Crystal & Symmetry & Method & Remark & Electron effective mass [mₑ] \\
\hline
K2YBiSe3S & Pm & DFT-PBEsol & doubtful & 0.33 \\
CsHSe & No. 160 & mTASK & - & 0.79 \\
Y3GaAlN5 (yttrium gallium aluminum nitride) & No. 160 & DFT-HSE06 & - & 0.24 \\
magnesium tin nitride & No. 122 & DFT (LDA) & - & 0.15 \\
Na2Sc2SeTe3 & No. 5 & DFT-PBEsol & - & 1.85 \\
KNbSe3 (potassium niobium selenide) & No. 148 & r²SCAN+D3(BJ) & doubtful & 2.64 \\
BaSrGe (barium strontium germanide) & No. 216 & TASK & - & 0.91 \\
MgAt2 & No. 137 & r²SCAN+D4+SOC & - & 0.19 \\
LiHfNO & No. 187 & SCAN & - & 0.56 \\
Mg3ZnSe4 & P-43m & HLE16 & - & 0.27 \\
Ba2LiAuO4 & P4/mmm & DFT-HSE06 & - & 0.38 \\
Mg4ZnCdS6 (magnesium zinc cadmium sulfide) & No. 12 & vdW-DF2 & - & 0.34 \\
Mg2SeCl2 & P-3m1 & r²SCAN+D3(BJ) & - & 0.45 \\
Na2AgAsO4 & No. 82 & DFT-HSE06 & - & 0.41 \\
GeVAsO6 & No. 149 & DFT-HSE06 & doubtful & 1.34 \\
Ba4Te3O & No. 221 & mTASK & - & 0.42 \\
Rb3TaTe2Po2 & Fmm2 & DFT-PBEsol & - & 0.84 \\
InAl4P4As & No. 160 & AM05 & - & 0.33 \\
K2Na2MgZn3P4 & No. 42 & DFT-PBEsol & - & 0.15 \\
Rb2CdF4 & I4/mmm & vdW-DF3-opt1 & - & 0.50 \\
Sc2O2S & Immm & BLYP & doubtful & 0.76 \\
AgAlSiTe4 & No. 82 & TASK & - & 0.54 \\
RbBrCl2 & No. 166 & DFT-PBEsol & - & 0.97 \\
In3Al2P5 (indium aluminum phosphide) & No. 160 & DFT-HSE06 & - & 0.36 \\